DFT results

1. clean β-Si3N4 (0001) surface after reconstruction, one impact of a neutral 25 eV He atom, normal incidence, impact line 1.78 Å from a N atom 0.8 Å below the top and 0.46 Å from a Si atom 1.9 Å below the top, slab at 0 K, at peak force on the projectile: r²SCAN+rVV10 on r²SCAN geometries (remark: not checked against measurements; the pseudopotentials make the closest collision's repulsion too low; one trajectory, not a mean) potential energy (relative to the slab at rest and the projectile far away) 16.30 eV
2. Al (space group Fm-3m), randomly distributed Ge_Al substitutional defects, concentration of 5.8 per 100 host sites: PBEsol density 3.02 g/cm³, volume change from the perfect crystal with as many sites (uncertain by 0.5 points or more) 0.6 %
3. gas-phase dissociation InCl2(iPr-amd) → InCl2 + iPr-amd, iPr-amd: N,N'-diisopropylacetamidinato: B2GP-PLYP-D3(BJ)//ωB97X-D3(BJ) (remark: not checked against measurements) bond dissociation energy at 0 K 3.86 eV
4. HfSiO4 (space group I41/amd), B on Si's site next to F on O's site, charge +1, spin 1/2, about Cs symmetry, nucleus: Si with 4 O at 1.62 to 1.63 Å, 3.2 Å from the atom with the most spin: PBEsol on HSE06 geometries (remark: the isotropic part lacks core polarization) isotropic ²⁹Si hyperfine coupling a 2.62 MHz, axial ²⁹Si hyperfine coupling b (A∥ = a + 2b) -0.22 MHz
5. V_Si near the interface of HfO2/SiO2 on Si(110), 4.4 Å into the Si from interface 4, the lower (110) face of Si against SiO2, at a site bonded to 4 Si: TASK (remark: one site in one model; a nearby site is lower; a lower state of another sort isn't counted; a broken-symmetry spin state; the same calculation in HSE06 missed its lab check) effective correlation energy U (charge +1) 0.46 eV, effective correlation energy U (charge 0) 0.65 eV, effective correlation energy U (charge -1) 0.35 eV
6. As_Si defect near the polar-face SiO2/4H-SiC interface, 2.5 Å into the amorphous SiO2 from interface 2, the C face, (000-1), of 4H-SiC against SiO2, at a site bonded to 1 C + 3 O, Fermi level at the VBM of 4H-SiC, against grey As and Si: r²SCAN (remark: one site in one model; not checked against measurements) formation energy (charge 0) 5.45 eV, formation energy (charge -1) 7.33 eV
7. polar orthorhombic (Pca21) HfO2 with Y on 12.5% of the cation sites and compensating vacancies on 3.12% of the O sites, (111) film with εxx = εyy = +2% in the film plane, one Hf28Y4O62 SQS supercell, homogeneous reversal, former spacer layers carrying the polarization afterwards and former polar layers acting as spacers: r²SCAN+rVV10 (remark: this method missed its lab check; real films switch at far lower fields) intrinsic coercive field from the path's steepest slope (forward) 4.0 MV/cm, intrinsic coercive field from the path's steepest slope (backward) 1.0 MV/cm
8. amorphous In-Ga oxide (In:Ga = 2:1), O atom (bonded to 3 In at 2.04 to 2.09 Å), defect-free, quenched sample 8: r²SCAN (remark: such values missed their lab check; a learned potential made the glass) quadrupole coupling C_Q of ¹⁷O 5.26 MHz, field-gradient asymmetry η 0.49
9. a parallel bilayer of GaSe-type AlS on GaS in AbbA CaaC stacking, sites lettered from the bottom, anions in capitals, strained to a common lattice: HSE06-D3(BJ) on r²SCAN+rVV10 geometries (remark: not checked against measurements) electrostatic potential step (vacuum above minus below) 14.7 mV
10. outward migration of fluorine at the Al/Ir-terminated (110) surface of IrAl, subsurface (up to 2.15 Å deep) → surface, most stable site of each, for the weakest-bound F at 5.9 atoms/nm² (3/cell), others still adsorbed: r²SCAN+rVV10 + harmonic transition-state theory on rescaled rev-vdW-DF2 geometries and vibrations (remark: not checked against measurements; a whole plane shifted sideways, so it may depend on the slab's size; the saddle leads to a state with another adatom moved) log10 of the rate constant in s⁻¹ (200 °C) 12.1, log10 of the rate constant in s⁻¹ (300 °C) 12.3, log10 of the rate constant in s⁻¹ (400 °C) 12.4
11. bare (110)-oriented RuAl surface, ordered monolayer of the alkyne C12H5F17 (R-C≡CH → RCC* + ½ H2, R = 1H,1H,2H,2H-perfluorodecyl), grafting density 2.66 molecules/nm², 1 per simulation cell: r²SCAN+rVV10 on rev-vdW-DF2 geometries (remark: not checked against measurements; r2SCAN+rVV10's magnetism here may be an artefact) reaction energy per molecule (from the uncoated surface and the gas, negative if favourable) -3.36 eV, work function of the uncoated surface 4.81 eV
12. elementary step Co(CO)2(NO)* + * → Co(CO)(NO)* + CO* on Co(0001): RPBE//rev-vdW-DF2 (remark: a ligand is bound by another atom than usual) activation barrier from the adsorbed reactant 0.43 eV